Relaxed structures from a DFT study of Se on Ge's site at the 30° Shockley partial in Ge (Fd-3m)

They can include metastable forms and reference structures, such as a clean host or a free molecule. Learned potentials proposed many of the starting structures, and made any amorphous part.

The defect in the perfect supercell (Ge575Se, charge +1, net moment 1 μB), relaxed in r2SCAN:
576
Lattice="20.8635 -19.6703 0 20.8635 19.6703 0 0 0 16.0607" pbc="T T T"
Ge 20.865 -17.21 0.001
Ge 23.183 -16.392 0.001
Ge 16.228 -13.931 0
Ge 23.181 -13.934 0
Ge 18.546 -13.113 0
Ge 25.499 -13.116 0
Ge 11.591 -10.653 0
Ge 18.545 -10.655 0
Ge 25.495 -10.658 -0.001
Ge 13.909 -9.835 0
Ge 20.863 -9.835 0
Ge 27.814 -9.839 0.002
Ge 13.909 -7.376 0
Ge 20.861 -7.377 -0.001
Ge 27.802 -7.382 0
Ge 9.274 -6.556 0.001
Ge 16.227 -6.557 0
Ge 23.179 -6.556 -0.001
Ge 30.117 -6.543 0.03
Ge 9.274 -4.098 0.001
Ge 16.227 -4.099 0
Ge 23.178 -4.098 -0.001
Ge 30.12 -4.087 -0.001
Ge 37.101 -4.087 0.013
Ge 4.64 -3.278 0.001
Ge 11.592 -3.28 0.001
Ge 18.545 -3.28 0
Ge 25.495 -3.275 0
Ge 32.435 -3.266 0.03
Ge 4.638 -0.82 0.001
Ge 11.591 -0.822 0.001
Ge 18.546 -0.822 0
Ge 25.497 -0.817 -0.001
Ge 32.454 -0.804 0
Ge 39.413 -0.814 0.002
Ge 0.005 0.003 0.001
Ge 6.956 -0.002 0.001
Ge 13.909 -0.003 0
Ge 20.863 -0.001 -0.001
Ge 27.814 0.004 0.001
Ge 34.775 0.006 0.003
Ge 6.954 2.456 0.001
Ge 13.91 2.455 0.001
Ge 20.864 2.457 0
Ge 27.817 2.463 0
Ge 34.773 2.465 0
Ge 9.272 3.273 0.001
Ge 16.228 3.273 0.001
Ge 23.181 3.279 0
Ge 30.134 3.282 0
Ge 37.093 3.281 0
Ge 9.269 5.731 0.001
Ge 16.231 5.73 0.002
Ge 23.183 5.737 0.001
Ge 30.136 5.741 0
Ge 11.59 6.543 0.001
Ge 18.548 6.551 0.001
Ge 25.5 6.558 0
Ge 32.454 6.559 0
Ge 11.584 9.003 0.012
Ge 18.554 9.01 0.004
Ge 25.502 9.016 0.001
Ge 13.91 9.795 0
Ge 20.87 9.834 0.002
Ge 27.819 9.836 0.001
Ge 20.871 12.292 0.003
Ge 27.82 12.294 0.001
Ge 16.268 13.127 0.002
Ge 23.187 13.115 0.002
Ge 23.186 15.573 0.002
Ge 18.558 16.398 0.002
Ge 13.991 12.238 0.134
Ge 19.706 -16.39 2.008
Ge 19.704 -13.932 2.008
Ge 26.657 -13.936 2.008
Ge 15.068 -13.112 2.008
Ge 22.022 -13.114 2.008
Ge 15.068 -10.654 2.007
Ge 22.021 -10.656 2.007
Ge 28.97 -10.661 2.01
Ge 10.432 -9.834 2.008
Ge 17.386 -9.835 2.007
Ge 24.338 -9.835 2.008
Ge 10.433 -7.376 2.008
Ge 17.385 -7.377 2.007
Ge 24.334 -7.378 2.008
Ge 31.288 -7.388 2.018
Ge 12.751 -6.557 2.008
Ge 19.703 -6.557 2.007
Ge 26.649 -6.555 2.011
Ge 33.595 -6.543 2.037
Ge 5.798 -4.098 2.009
Ge 12.751 -4.099 2.008
Ge 19.703 -4.099 2.007
Ge 26.652 -4.097 2.007
Ge 33.622 -4.087 2.019
Ge 8.115 -3.279 2.009
Ge 15.068 -3.28 2.007
Ge 22.02 -3.278 2.007
Ge 28.968 -3.272 2.014
Ge 35.938 -3.268 2.017
Ge 1.162 -0.818 2.009
Ge 8.114 -0.821 2.009
Ge 15.069 -0.822 2.008
Ge 22.022 -0.82 2.007
Ge 28.974 -0.814 2.007
Ge 35.935 -0.811 2.01
Ge 3.48 0.001 2.009
Ge 10.432 -0.003 2.009
Ge 17.386 -0.003 2.007
Ge 24.338 0.002 2.007
Ge 31.291 0.008 2.011
Ge 38.254 0.005 2.01
Ge 3.478 2.458 2.008
Ge 10.432 2.455 2.009
Ge 17.388 2.455 2.008
Ge 24.34 2.46 2.007
Ge 31.294 2.466 2.008
Ge 38.251 2.463 2.008
Ge 5.796 3.276 2.008
Ge 12.75 3.272 2.009
Ge 19.705 3.276 2.008
Ge 26.657 3.281 2.008
Ge 33.613 3.282 2.008
Ge 12.751 5.73 2.01
Ge 19.707 5.734 2.009
Ge 26.659 5.739 2.008
Ge 33.614 5.74 2.007
Ge 15.07 6.544 2.01
Ge 8.112 6.551 2.009
Ge 22.024 6.556 2.008
Ge 28.977 6.559 2.008
Ge 15.078 9.005 2.019
Ge 22.027 9.014 2.01
Ge 28.978 9.017 2.008
Ge 10.425 9.826 2.016
Ge 17.392 9.831 2.009
Ge 24.344 9.836 2.009
Ge 17.401 12.288 2.02
Ge 24.344 12.294 2.01
Ge 19.718 13.116 2.012
Ge 26.662 13.114 2.009
Ge 19.712 15.574 2.011
Ge 22.029 16.394 2.01
Ge 20.864 -17.211 4.016
Ge 23.183 -16.392 4.016
Ge 16.227 -13.931 4.015
Ge 23.181 -13.934 4.015
Ge 18.545 -13.113 4.015
Ge 25.499 -13.115 4.015
Ge 11.591 -10.653 4.015
Ge 18.544 -10.655 4.015
Ge 25.496 -10.657 4.015
Ge 13.909 -9.835 4.015
Ge 20.862 -9.835 4.015
Ge 27.813 -9.837 4.016
Ge 13.909 -7.377 4.015
Ge 20.86 -7.378 4.015
Ge 27.811 -7.379 4.015
Ge 9.275 -6.556 4.016
Ge 16.226 -6.558 4.015
Ge 23.176 -6.556 4.015
Ge 30.128 -6.553 4.02
Ge 9.274 -4.098 4.016
Ge 16.227 -4.1 4.015
Ge 23.178 -4.098 4.014
Ge 30.133 -4.096 4.015
Ge 37.097 -4.096 4.02
Ge 4.64 -3.277 4.016
Ge 11.592 -3.28 4.016
Ge 18.544 -3.28 4.015
Ge 25.495 -3.276 4.015
Ge 32.448 -3.27 4.021
Ge 4.638 -0.82 4.016
Ge 11.592 -0.822 4.016
Ge 18.545 -0.822 4.015
Ge 25.497 -0.818 4.015
Ge 32.454 -0.812 4.016
Ge 39.412 -0.817 4.016
Ge 0.003 0.002 4.016
Ge 6.956 -0.001 4.016
Ge 13.91 -0.003 4.016
Ge 20.862 -0.001 4.015
Ge 27.814 0.004 4.015
Ge 34.772 0.006 4.017
Ge 6.955 2.457 4.016
Ge 13.91 2.454 4.016
Ge 20.864 2.457 4.015
Ge 27.817 2.462 4.015
Ge 34.773 2.464 4.016
Ge 9.273 3.275 4.016
Ge 16.228 3.272 4.017
Ge 23.181 3.279 4.015
Ge 30.134 3.284 4.016
Ge 37.091 3.281 4.016
Ge 9.272 5.733 4.016
Ge 16.232 5.73 4.018
Ge 23.183 5.737 4.016
Ge 30.136 5.741 4.016
Ge 11.59 6.55 4.016
Ge 18.547 6.553 4.016
Ge 25.5 6.558 4.016
Ge 32.454 6.559 4.015
Ge 11.592 9.008 4.02
Ge 18.551 9.011 4.018
Ge 25.502 9.016 4.016
Ge 13.908 9.831 4.017
Ge 20.868 9.835 4.017
Ge 27.819 9.837 4.016
Ge 13.918 12.288 4.023
Ge 20.872 12.292 4.019
Ge 27.82 12.295 4.016
Ge 16.231 13.116 4.018
Ge 23.188 13.115 4.018
Ge 23.186 15.573 4.017
Ge 18.551 16.395 4.017
Ge 19.705 -16.391 6.023
Ge 19.704 -13.933 6.023
Ge 26.657 -13.935 6.022
Ge 15.068 -13.112 6.023
Ge 22.022 -13.114 6.023
Ge 15.068 -10.654 6.023
Ge 22.02 -10.656 6.022
Ge 28.974 -10.658 6.022
Ge 10.432 -9.834 6.023
Ge 17.385 -9.835 6.022
Ge 24.337 -9.836 6.022
Ge 10.433 -7.376 6.023
Ge 17.384 -7.378 6.022
Ge 24.336 -7.378 6.021
Ge 31.293 -7.38 6.021
Ge 12.751 -6.557 6.023
Ge 19.7 -6.557 6.022
Ge 26.653 -6.555 6.021
Ge 33.608 -6.553 6.021
Ge 5.798 -4.098 6.024
Ge 12.751 -4.099 6.023
Ge 19.703 -4.099 6.022
Ge 26.655 -4.098 6.021
Ge 33.615 -4.095 6.021
Ge 8.116 -3.278 6.024
Ge 15.068 -3.28 6.023
Ge 22.02 -3.278 6.022
Ge 28.971 -3.274 6.021
Ge 35.932 -3.273 6.023
Ge 1.161 -0.819 6.024
Ge 8.115 -0.82 6.023
Ge 15.069 -0.822 6.023
Ge 22.021 -0.82 6.022
Ge 28.975 -0.815 6.021
Ge 35.934 -0.815 6.023
Ge 3.479 0 6.024
Ge 10.433 -0.002 6.023
Ge 17.387 -0.005 6.023
Ge 24.338 0.002 6.021
Ge 31.291 0.006 6.021
Ge 38.252 0.003 6.023
Ge 3.478 2.458 6.023
Ge 10.432 2.456 6.023
Ge 17.389 2.453 6.023
Ge 24.34 2.46 6.022
Ge 31.294 2.464 6.022
Ge 38.251 2.461 6.023
Ge 5.796 3.277 6.023
Ge 12.75 3.274 6.023
Ge 19.705 3.276 6.023
Ge 26.657 3.281 6.022
Ge 33.612 3.283 6.022
Ge 12.752 5.731 6.023
Ge 19.708 5.734 6.023
Ge 26.659 5.739 6.023
Ge 33.613 5.74 6.023
Ge 8.112 6.554 6.023
Ge 15.069 6.551 6.023
Ge 22.024 6.556 6.024
Ge 28.976 6.56 6.023
Ge 15.073 9.01 6.023
Ge 22.026 9.014 6.024
Ge 28.978 9.018 6.023
Ge 10.427 9.833 6.022
Ge 17.389 9.833 6.023
Ge 24.343 9.836 6.024
Ge 17.392 12.291 6.023
Ge 24.347 12.294 6.024
Ge 19.71 13.115 6.024
Ge 26.664 13.115 6.024
Ge 19.71 15.573 6.024
Ge 22.027 16.393 6.024
Ge 20.864 -17.211 8.03
Ge 23.182 -16.392 8.03
Ge 16.227 -13.931 8.03
Ge 23.18 -13.934 8.03
Ge 18.545 -13.113 8.03
Ge 25.498 -13.115 8.03
Ge 11.591 -10.653 8.031
Ge 18.544 -10.655 8.03
Ge 25.495 -10.657 8.029
Ge 13.909 -9.835 8.03
Ge 20.861 -9.836 8.029
Ge 27.813 -9.837 8.027
Ge 13.909 -7.377 8.031
Ge 20.859 -7.378 8.029
Ge 27.811 -7.379 8.027
Ge 9.275 -6.556 8.031
Ge 16.226 -6.558 8.03
Ge 23.175 -6.556 8.027
Ge 30.127 -6.553 8.022
Ge 9.274 -4.098 8.031
Ge 16.227 -4.099 8.031
Ge 23.178 -4.098 8.029
Ge 30.133 -4.095 8.026
Ge 37.096 -4.096 8.026
Ge 4.639 -3.278 8.031
Ge 11.592 -3.279 8.031
Ge 18.544 -3.28 8.03
Ge 25.495 -3.276 8.027
Ge 32.448 -3.27 8.021
Ge 4.638 -0.82 8.031
Ge 11.592 -0.822 8.031
Ge 18.546 -0.822 8.031
Ge 25.497 -0.818 8.028
Ge 32.454 -0.812 8.027
Ge 39.411 -0.817 8.03
Ge 0.003 0.002 8.031
Ge 6.956 -0.001 8.031
Ge 13.91 -0.003 8.031
Ge 20.863 -0.001 8.03
Ge 27.813 0.005 8.027
Ge 34.772 0.006 8.028
Ge 6.954 2.457 8.03
Ge 13.91 2.455 8.03
Ge 20.864 2.457 8.03
Ge 27.817 2.463 8.029
Ge 34.773 2.464 8.029
Ge 9.273 3.275 8.03
Ge 16.228 3.273 8.03
Ge 23.181 3.279 8.03
Ge 30.133 3.284 8.028
Ge 37.091 3.281 8.03
Ge 9.271 5.733 8.029
Ge 16.231 5.731 8.028
Ge 23.183 5.737 8.031
Ge 30.136 5.742 8.03
Ge 11.59 6.55 8.029
Ge 18.547 6.553 8.03
Ge 25.5 6.558 8.031
Ge 32.454 6.559 8.03
Ge 11.591 9.009 8.025
Ge 18.55 9.012 8.029
Ge 25.502 9.016 8.031
Ge 13.908 9.831 8.028
Ge 20.867 9.835 8.031
Ge 27.819 9.837 8.031
Ge 13.916 12.288 8.021
Ge 20.871 12.292 8.029
Ge 27.821 12.294 8.032
Ge 16.23 13.116 8.029
Ge 23.188 13.115 8.031
Ge 23.186 15.573 8.031
Ge 18.55 16.395 8.03
Ge 19.706 -16.39 10.038
Ge 19.704 -13.932 10.037
Ge 26.656 -13.936 10.037
Ge 15.069 -13.112 10.038
Ge 22.022 -13.114 10.037
Ge 15.068 -10.654 10.038
Ge 22.02 -10.656 10.037
Ge 28.97 -10.661 10.034
Ge 10.432 -9.834 10.038
Ge 17.386 -9.835 10.038
Ge 24.337 -9.836 10.036
Ge 10.433 -7.376 10.039
Ge 17.385 -7.377 10.038
Ge 24.332 -7.378 10.034
Ge 31.287 -7.387 10.024
Ge 12.751 -6.557 10.039
Ge 19.703 -6.558 10.037
Ge 26.648 -6.555 10.03
Ge 33.593 -6.542 10.008
Ge 5.797 -4.098 10.039
Ge 12.751 -4.099 10.039
Ge 19.703 -4.1 10.037
Ge 26.651 -4.097 10.035
Ge 33.62 -4.085 10.024
Ge 8.115 -3.279 10.039
Ge 15.068 -3.28 10.038
Ge 22.02 -3.278 10.036
Ge 28.967 -3.271 10.028
Ge 35.937 -3.268 10.029
Ge 1.162 -0.818 10.038
Ge 8.114 -0.821 10.038
Ge 15.069 -0.822 10.038
Ge 22.022 -0.82 10.037
Ge 28.973 -0.813 10.035
Ge 35.934 -0.811 10.034
Ge 3.479 0 10.038
Ge 10.432 -0.003 10.038
Ge 17.387 -0.003 10.038
Ge 24.339 0.001 10.036
Ge 31.29 0.009 10.031
Ge 38.253 0.005 10.037
Ge 3.477 2.458 10.038
Ge 10.431 2.455 10.038
Ge 17.388 2.455 10.038
Ge 24.341 2.459 10.037
Ge 31.294 2.467 10.036
Ge 38.251 2.463 10.037
Ge 5.795 3.276 10.038
Ge 12.75 3.273 10.038
Ge 19.705 3.276 10.038
Ge 26.657 3.281 10.037
Ge 33.613 3.283 10.036
Ge 12.75 5.73 10.035
Ge 19.707 5.734 10.037
Ge 26.66 5.739 10.038
Ge 33.614 5.741 10.038
Ge 15.07 6.545 10.036
Ge 8.111 6.551 10.037
Ge 22.024 6.556 10.038
Ge 28.977 6.559 10.038
Ge 15.076 9.006 10.028
Ge 22.026 9.014 10.038
Ge 28.978 9.017 10.039
Ge 10.424 9.826 10.028
Ge 17.391 9.831 10.038
Ge 24.343 9.835 10.039
Ge 17.399 12.289 10.027
Ge 24.344 12.293 10.039
Ge 19.717 13.116 10.037
Ge 26.662 13.114 10.039
Ge 19.711 15.574 10.036
Ge 22.028 16.394 10.038
Ge 13.99 12.239 11.908
Ge 20.864 -17.21 12.045
Ge 23.183 -16.392 12.046
Ge 16.228 -13.931 12.045
Ge 23.18 -13.934 12.045
Ge 18.546 -13.113 12.045
Ge 25.498 -13.116 12.045
Ge 11.591 -10.653 12.046
Ge 18.545 -10.655 12.045
Ge 25.495 -10.658 12.044
Ge 13.909 -9.834 12.046
Ge 20.863 -9.835 12.045
Ge 27.814 -9.839 12.041
Ge 13.909 -7.376 12.046
Ge 20.861 -7.378 12.045
Ge 27.8 -7.382 12.041
Ge 9.274 -6.556 12.046
Ge 16.227 -6.557 12.045
Ge 23.179 -6.556 12.043
Ge 30.113 -6.542 12.011
Ge 9.274 -4.098 12.046
Ge 16.227 -4.099 12.046
Ge 23.178 -4.098 12.044
Ge 30.119 -4.086 12.043
Ge 37.101 -4.086 12.033
Ge 4.639 -3.278 12.046
Ge 11.592 -3.279 12.046
Ge 18.545 -3.279 12.045
Ge 25.494 -3.275 12.042
Ge 32.434 -3.264 12.012
Ge 4.637 -0.82 12.046
Ge 11.591 -0.822 12.046
Ge 18.546 -0.821 12.045
Ge 25.497 -0.818 12.044
Ge 32.453 -0.802 12.043
Ge 39.413 -0.814 12.044
Ge 0.004 0.002 12.046
Ge 6.955 -0.002 12.046
Ge 13.909 -0.003 12.046
Ge 20.863 -0.001 12.045
Ge 27.814 0.005 12.043
Ge 34.774 0.006 12.042
Ge 6.953 2.456 12.046
Ge 13.91 2.455 12.045
Ge 20.864 2.457 12.045
Ge 27.817 2.463 12.045
Ge 34.773 2.465 12.045
Ge 9.272 3.273 12.046
Ge 16.228 3.273 12.046
Ge 23.181 3.279 12.045
Ge 30.135 3.282 12.044
Ge 37.093 3.282 12.045
Ge 9.269 5.731 12.044
Ge 16.231 5.73 12.044
Ge 23.183 5.737 12.046
Ge 30.136 5.741 12.046
Ge 11.59 6.543 12.045
Ge 18.548 6.551 12.046
Ge 25.5 6.558 12.046
Ge 32.454 6.559 12.045
Ge 11.583 9.003 12.033
Ge 18.553 9.01 12.043
Ge 25.502 9.016 12.046
Ge 13.909 9.796 12.047
Ge 20.869 9.834 12.046
Ge 27.819 9.836 12.046
Ge 20.871 12.292 12.045
Ge 27.82 12.294 12.046
Ge 16.266 13.128 12.046
Ge 23.188 13.115 12.047
Ge 23.185 15.572 12.046
Ge 18.558 16.398 12.045
Ge 31.138 -7.431 14.049
Se 33.614 -6.556 14.05
Ge 19.708 -16.389 14.054
Ge 19.705 -13.931 14.053
Ge 26.654 -13.939 14.053
Ge 15.069 -13.112 14.053
Ge 22.023 -13.113 14.053
Ge 15.068 -10.654 14.053
Ge 22.021 -10.655 14.053
Ge 28.962 -10.664 14.052
Ge 10.432 -9.834 14.054
Ge 17.386 -9.835 14.053
Ge 24.339 -9.836 14.052
Ge 10.433 -7.376 14.054
Ge 17.386 -7.377 14.053
Ge 24.336 -7.378 14.052
Ge 12.751 -6.557 14.054
Ge 19.703 -6.557 14.052
Ge 26.654 -6.554 14.052
Ge 5.797 -4.098 14.054
Ge 12.751 -4.099 14.054
Ge 19.703 -4.099 14.053
Ge 26.65 -4.096 14.051
Ge 33.614 -3.937 14.05
Ge 8.115 -3.279 14.054
Ge 15.068 -3.28 14.053
Ge 22.021 -3.278 14.052
Ge 28.964 -3.268 14.051
Ge 35.97 -3.264 14.053
Ge 1.161 -0.819 14.054
Ge 8.114 -0.821 14.054
Ge 15.069 -0.822 14.053
Ge 22.022 -0.82 14.052
Ge 28.973 -0.811 14.052
Ge 35.934 -0.802 14.053
Ge 3.479 -0.001 14.054
Ge 10.432 -0.003 14.054
Ge 17.387 -0.003 14.053
Ge 24.339 0.002 14.052
Ge 31.291 0.006 14.052
Ge 38.259 0.007 14.054
Ge 3.476 2.457 14.053
Ge 10.431 2.455 14.054
Ge 17.388 2.455 14.054
Ge 24.34 2.46 14.053
Ge 31.295 2.466 14.053
Ge 38.253 2.465 14.053
Ge 5.794 3.274 14.054
Ge 12.75 3.272 14.054
Ge 19.705 3.276 14.053
Ge 26.658 3.281 14.053
Ge 33.613 3.282 14.053
Ge 12.75 5.73 14.053
Ge 19.708 5.734 14.054
Ge 26.659 5.739 14.053
Ge 33.614 5.741 14.053
Ge 8.11 6.545 14.053
Ge 15.07 6.543 14.054
Ge 22.024 6.556 14.054
Ge 28.977 6.559 14.053
Ge 15.085 9.002 14.054
Ge 22.027 9.014 14.054
Ge 28.978 9.017 14.054
Ge 10.431 9.796 14.053
Ge 17.399 9.827 14.054
Ge 24.344 9.836 14.054
Ge 17.404 12.283 14.054
Ge 24.345 12.294 14.055
Ge 19.718 13.116 14.054
Ge 26.662 13.114 14.054
Ge 19.711 15.574 14.054
Ge 22.029 16.394 14.055
